DFT results

crystal & space group & system & method & average DOS within approximately ±0.2 eV of the Fermi level [states/eV per atom] & spin polarization ratio near the Fermi energy [%] & largest atomic spin magnetic moment [Bohr magnetons] & energy relative to the unstrained structure [meV per atom] & shear component of the stress tensor [GPa] \\
\hline
Mn2NiGaN & P4/mmm & +5.4% shear strain between [001] and [100] & LDA & 0.579 & -7.44 & 1.413 & 7.154 & 4.221 \\